Calculated properties

Crystal, System, Functional, Remark, ¹¹⁵In nuclear quadrupole coupling constant (C_Q) [MHz]
non-crystalline In–Ga–Zn oxide with [In]:[Ga]:[Zn] = 2:1:1, "In atom (bonded to 5 O; to 6 O without the defect; 2.24 Å from the defect) at an O vacancy (charge 0; the missing O was bonded to 2 In and 1 Ga; nearest metals Ga at 1.6 Å, In at 1.7 Å, In at 2.2 Å, Zn at 3.8 Å and In at 3.9 Å)", HSE06 on r2SCAN geometries, "such values missed their lab check, which had only other elements; a learned potential made the glass", 225